Calculated properties

Within MACE-MPA-0 (machine-learned potential), Ir2Sb (space group Fm-3m) is found to have a lowest ω_opt(Γ) (< 0 if imaginary) of 140.0 cm-1.
Within PET-OMat-S (machine-learned potential), Pb2CdSe3 (space group Immm) is found to have a lowest ω_opt(Γ) (< 0 if imaginary) of -41.13 cm-1.
Within r2SCAN meta-GGA, Sc3AlN4 (space group Pm-3m) is found to have a lowest ω_opt(Γ) (< 0 if imaginary) of -113.9 cm-1.
A sheet of HfZrP2I2 was studied in PET-OMat-S (machine-learned potential), where its lowest ω_opt(Γ) (< 0 if imaginary) equals 24.49 cm-1.